Simulation summary

LAK on r²SCAN geometries predicts that an O atom (bonded to 1 In, 1 Ga and 1 Zn at 1.81 to 2.10 Å) in a-InGaZnO4 cooled at a rate of 270 × 10¹² K/s (defect-free quenched configuration #4) (remark: such values missed their lab check; a learned potential made the glass) has a nuclear quadrupole coupling constant C_Q of ¹⁷O of 2.99 MHz.
HSE06 on r²SCAN geometries gives an O atom (bonded to 1 In, 1 Ga and 1 Zn; 3.93 Å from the defect) at interstitial H (charge -1; as a hydroxyl; nearest metals Zn at 2.6 Å, Zn at 2.6 Å, Ga at 2.6 Å, Ga at 2.6 Å and In at 2.9 Å) in amorphous In-Ga-Zn-O (In:Ga:Zn = 1:1:2) (remark: such values missed their lab check; a learned potential made the glass; metals trap two of the electrons, and in HSE06 such forms are almost never as stable as charge +1; includes a lasting rearrangement of the glass; the sign means little, as η is near 1) a nuclear quadrupole coupling constant C_Q of ¹⁷O of -3.77 MHz.
HSE06 on r²SCAN geometries gives an O atom (bonded to 2 In and 2 Zn; 2.68 Å from the defect) at an O vacancy (charge +2; the missing O was bonded to 2 In, 1 Ga and 1 Zn; nearest metals In at 2.0 Å, Zn at 2.3 Å, Ga at 2.3 Å, In at 2.7 Å and In at 3.4 Å) in amorphous In-Ga-Zn oxide (In:Ga:Zn = 4:2:3) (remark: such values missed their lab check; a learned potential made the glass; the structure isn't a minimum in HSE06) a nuclear quadrupole coupling constant C_Q of ¹⁷O of 3.21 MHz.